First-principles data

When Na₂CdSbH (P4/mmm) is calculated with DFT-PBEsol, the mean atomic volume is 19.2 A^3/atom. We ran DFT-HSE06 on V₂N (Pnnm) and found that its mean atomic volume is 10.1 A^3/atom.